First-principles data

| formula | space group | system | theory | remark | result |
|---|---|---|---|---|---|
| the gas-phase ion-pair formation e⁻ + WCl5(SH) → WCl4(SH)⁺ (rearranged) + Cl⁻ + e⁻ | - | - | ωB97M-V//ωB97X-D3(BJ) | not checked against measurements | thermodynamic threshold energy at 0 K 6.21 eV |
| amorphous Si3N4 with 4.3 NH2 and 4.3 NH per nm² | - | reaction N-H* + Ru(EtCp)(NC4H4) → N-Ru(EtCp)* + pyrrole (Ru(EtCp)(NC4H4) = (ethylcyclopentadienyl)(pyrrolyl)ruthenium) at a full inhibitor layer of acetic acid (bound by AcOH + NH2* → C2H3O2* + NH3; 4.3 per nm²), less one molecule per cell,, 1.16 nm² cell, gas at 10 Pa | transition-state theory on r2SCAN+rVV10 | not checked against measurements; its edge-sharing tetrahedra may be unusually reactive; one patch of a glass that a learned potential made; the slab has a lower form; with estimated vibrations | Arrhenius activation energy of the surface reaction starting from the adsorbed state at 250 °C 1.99 eV; log10(ν / s⁻¹) of the reaction out of the adsorbed state at 250 °C 12.2; base-10 logarithm of the unimolecular rate constant from the adsorbed state in s⁻¹ at 250 °C -7.0; base-10 logarithm of the reverse rate coefficient in s⁻¹ at 250 °C 12.9; −k<sub>B</sub> d ln k<sub>des</sub>/d(1/T) of the gaseous product at 250 °C 1.01 eV; log10(ν<sub>des</sub> / s⁻¹) of the gaseous product at 250 °C 18.7 |
| ZnInGaO<sub>4</sub> | R3m, No. 160 | Li substitutional on In, ordered structure, -2 charge state, defect concentration 1×10²⁰ cm⁻³, electron-phonon scattering neglected | HSE06 (partly with r2SCAN force constants) + T-matrix and Boltzmann transport | the same calculation in r2SCAN missed its lab check on dopants that give free carriers; the defect's scattering is probably a little low; the real, disordered material conducts heat much less well; rough, as an atom is too loosely held to be harmonic | mode-averaged phonon-defect scattering rate at 0.5 THz with only the interatomic force constants (IFCs) perturbed 0.069 ns⁻¹; mode-averaged phonon-defect scattering rate at 1 THz with only the interatomic force constants (IFCs) perturbed 46 ns⁻¹; mode-averaged phonon-defect scattering rate at 1.5 THz with only the interatomic force constants (IFCs) perturbed 160 ns⁻¹; mode-averaged phonon-defect scattering rate at 2 THz with only the interatomic force constants (IFCs) perturbed 16 ns⁻¹; mode-averaged phonon-defect scattering rate at 3 THz with only the interatomic force constants (IFCs) perturbed 60 ns⁻¹; mode-averaged phonon-defect scattering rate at 4 THz with only the interatomic force constants (IFCs) perturbed 80 ns⁻¹ |
| organosilicate glass (SiCOH) with two methyl groups to three Si (modelled as Si27C18O45H54) | - | one He atom, at one cell's lowest site, centred 2.76 Å from the nearest atom of the undisturbed glass, closest contact He to H 2.78 Å | rev-vdW-DF2 on r2SCAN+rVV10 geometries | not checked against measurements; the glass is a bond-switching model | insertion energy (from the gas phase, negative when bound) -0.04 eV |
| amorphous-phase Ga<sub>2</sub>O<sub>3</sub> | - | O atom (neighbours Ga at 1.80 Å (which has 4 O), Ga at 1.81 Å (5 O), Ga at 1.89 Å (4 O); 2.72 Å from the defect) at an O vacancy (charge +1; the missing O was bonded to 3 Ga; nearest metals Ga at 1.7 Å, Ga at 1.9 Å, Ga at 2.4 Å, Ga at 3.3 Å and Ga at 3.6 Å) | r²SCAN | a learned potential made the glass; this form is never the stable one in HSE06 | l = 0 component of the spin population in the atom's PAW augmentation sphere 0.007 electrons; p spin population ρ<sub>p</sub> inside the atom's PAW sphere 0.036 electrons |
| the gas-phase reaction Mo(CO)5 + Si(OH)(OSiH3)3 → MoH(OSi(OSiH3)3)(CO)5 | - | second reactant: a molecular model of a lone silanol; surface modeled: silica | PW6B95-D3(BJ)//ωB97X-D3(BJ) | not checked against measurements; the product's new H bridges the metal and a ligand's carbon | reaction enthalpy ΔH<sub>r</sub> (298 K) 15.6 kJ/mol |
| OSG (SiCOH) with a Si-CH<sub>2</sub>-Si to Si-O-Si ratio of 1:3 (Si<sub>32</sub>C<sub>16</sub>O<sub>48</sub>H<sub>32</sub> cell) | - | reaction Si-C + H2 → Si-H + H-C of one molecule with one Si-C bond, one bond chosen for a low TS, 1.88 Å long, coordination 1 O + 3 C at the attacked Si and 2 H + 2 Si at the leaving C, angles to the bond at that C 107°, 108°, 117° | r2SCAN+rVV10 | this method missed its lab check on reaction energies; the glass is a bond-switching model | change in Gibbs free energy on reaction at 1 bar per gaseous species and 25 °C 0.89 eV; change in Gibbs free energy on reaction at 1 bar per gaseous species and 400 °C 1.37 eV; change in Gibbs free energy on reaction at 1 bar per gaseous species and 900 °C 2.02 eV |
| Ir(MeCp) adsorbed on Ir(111) precovered with 5.0 O per nm² | - | simulation cell of 1.61 nm² in the surface plane | r2SCAN+rVV10//rev-vdW-DF2 | the same calculation in rev-vdW-DF2 missed its lab check on clean surfaces | formation energy, ΔE<sub>form</sub>, using solid Ir, CH<sub>4</sub> gas and H<sub>2</sub> gas as references 5.89 eV |
| pristine RuAl (110) facet | - | As atom (bonded to 3 H, and to Ru of the surface) of intact adsorbed AsH3, 1.00 nm⁻² coverage | r2SCAN on r2SCAN+rVV10 geometries | at best metastable, as a reacted form is lower | ground-state Bader charge of As 0.79 e; As Bader charge (core-hole state, incl. hole charge) 0.47 e; core-hole-induced increase in the adsorbate's Bader electron count (overestimates CT) 0.74 |
| α-Al<sub>2</sub>O<sub>3</sub> | R-3c, No. 167 | H–Mg defect pair (H<sub>i</sub>–Mg<sub>Al</sub>), charge +2, spin 1, about C1 symmetry, nucleus: O with 3 Al at 1.90 to 1.99 Å, with the most spin | DD-PBE0 on HSE06 geometries | - | a<sub>iso</sub>(¹⁷O) -31.0 MHz; anisotropic part b of the ¹⁷O hyperfine interaction (A∥ = a<sub>iso</sub> + 2b) -63.6 MHz; ¹⁷O quadrupole coupling constant -13.4 MHz; local spin population from Voronoi analysis 0.839 electrons |
| C54 TiSi<sub>2</sub> | Fddd, No. 70 | C substitutional on Si | PBEsol | not checked against measurements | V<sub>rel</sub> -7.2 Å^3; slope of the defect formation energy versus biaxial strain in the (001) plane (tensile positive) 82 meV/%; strain derivative of the defect formation energy under uniaxial tension along [100] 23 meV/% |
| initially bare Si0.5Ge0.5(100), with buckled dimers (p(2×2)), after adsorbing 4.9 HCl per nm² | - | 1.23 nm² cell | r2SCAN+rVV10 | a rebuilt layer, which a real surface needn't reach; one random arrangement of the alloy | mean net atomic charge (Bader) before modification, surface Ge that gains 1 added H neighbours -0.01 e; average Bader charge on surface Ge atoms with 1 added H, after surface modification 0.23 e; mean length of the intact back bonds to Ge, Si before the modification (surface Ge bonded to 1 H of the added atoms) 2.496 Å; mean length of the intact back bonds to Ge, Si after the modification (surface Ge bonded to 1 H of the added atoms) 2.425 Å |
| gaseous TaBr2 | - | - | ωB97M(2)//PBE0-D3(BJ) | a ground state's spin is unsure | broken-symmetry (BS) doublet energy referenced to the quartet 20.8 kJ/mol |
| non-crystalline In–Ga–Zn oxide with [In]:[Ga]:[Zn] = 2:1:2 | - | O atom (bonded to 2 In, 1 Ga and 1 Zn; 2.91 Å from the defect) at an O vacancy (charge 0; the missing O was bonded to 2 In and 2 Zn; nearest metals Zn at 1.6 Å, Zn at 1.7 Å, In at 1.9 Å, In at 2.6 Å and Ga at 3.4 Å) | r²SCAN | such values missed their lab check; a learned potential made the glass; the sign means little, as η is near 1 | oxygen-17 quadrupolar coupling C_Q -2.63 MHz; electric field gradient asymmetry parameter 1 |
| polar orthorhombic (Pca2_1) Hf<sub>0.5</sub>Zr<sub>0.5</sub>O<sub>2</sub>, La on 3.12% of cation sites, Ga on 3.12% of cation sites, compensating O vacancies on 1.56% of O sites | - | cell relaxed to zero stress, single Hf<sub>15</sub>Zr<sub>15</sub>LaGaO<sub>63</sub> SQS, all units switched together through Pbcm, oxygen penetrating the cation planes | PBEsol | not checked against measurements | polarisation switching barrier 139.5 meV per formula unit; ΔE between final and initial polarization states, E<sub>final</sub> − E<sub>initial</sub>, with dopants kept on their original sites 0.2 meV per formula unit; ½ΔP on switching, c-axis component 67.0 μC/cm² |
| the gas-phase dissociation AlMe2(NHMe)⁺ → AlMe(NHMe) + CH3⁺ | - | - | ωB97M-V//ωB97X-D3(BJ) | not checked against measurements | dissociation energy D_0 5.22 eV |